Computed values

Within hybrid DFT (HSE06), ScCuNiSn (F-43m, no. 216) is found to have a lowest zone-center optical phonon frequency (negative if imaginary) of 112.1 cm^-1.
Within r2SCAN+rVV10, PbNb2O6 (C2/m, no. 12) (-1.5% biaxial strain in the (001) plane) is found to have a strain energy of 3.967 meV atom⁻¹ and an average of the two in-plane principal stresses (tension taken as positive) of -2.875 GPa.
Within hybrid DFT (HSE06), ZrPdCu (I4mm, no. 107) is found to have a density of states N(E) averaged over approximately EF ± 0.2 eV of 0.362 states/eV per atom and a Fermi-surface average of vF of 5.477 10⁵ m/s.
MnFe3Al6 (Amm2) was studied in DFT (r2SCAN) (remark: doubtful), where its V/N equals 13 Å³ per atom.
Within CAM-B3LYP, Cu2HgSiS4 (Pc, no. 7) (+1.5% shear strain between [001] and [010]) is found to have a calculated direct band gap of 4.774 eV.
SrHfO3 (Cmcm, no. 63) was studied in DFT (r2SCAN), where its V/N equals 14 Å³ per atom.
Within optB88-vdW, Co2CuAl5 (Pm) is found to have a density of states N(E) averaged over approximately EF ± 0.2 eV of 0.367 states/eV per atom.
CoNiAgIr (Pmm2, no. 25) (-0.5% uniaxial strain along [010]) was studied in hybrid DFT (HSE06), where its density of states N(E) averaged over approximately EF ± 0.2 eV equals 0.333 states/eV per atom, its spin polarisation in the vicinity of the Fermi level equals -18.56 %, its largest local spin magnetic moment μ_spin equals 2.354 Bohr magnetons, its strain energy equals 0.263 meV atom⁻¹ and its longitudinal stress in uniaxial tension (+) or compression (−) equals -1.202 GPa.
Zr2Hf2CoIrSi4 (C222) was studied in MACE-MPA-0 (machine-learned potential) (remark: without LO-TO splitting), where its ω_max(Γ) equals 508 cm^-1.
ordered Ba2Zn0.5Cd0.5 (Cmmm, no. 65) was studied in vdW-DF-C09 (remark: doubtful: it relaxed to a cell whose proportions differ from the given one's by over 8%), where its V/N equals 38 Å³ per atom.
Within hybrid DFT (HSE06), Mn2CoZn (P4mm) (+1.5% biaxial strain in the (100) plane) is found to have a calculated band gap Eg of 0.0 eV.
Within vdW-DF, Ti6PdIn (Pm-3, no. 200) (remark: doubtful: it includes the strain energy of another functional's geometry) is found to have a formation energy from the elements of -0.2 eV atom⁻¹.
Within DFT-PBEsol, PbPtO4 (I41md, no. 109) is found to have a calculated direct band gap of 0.219 eV.
VNi2Ag (P4/mmm) was studied in MACE-MPA-0 (machine-learned potential), where its lowest zone-center optical phonon frequency (negative if imaginary) equals 88.65 cm^-1.
Within hybrid DFT (HSE06), ZnRh2In (Fm-3m) is found to have a density of states N(E) averaged over approximately EF ± 0.2 eV of 0.260 states/eV per atom.
Cs3KRb2Au3Br3 (Cm) was studied in MS-B86bl (remark: doubtful: it includes the strain energy of another functional's geometry), where its formation energy from the elements equals -1.0 eV atom⁻¹.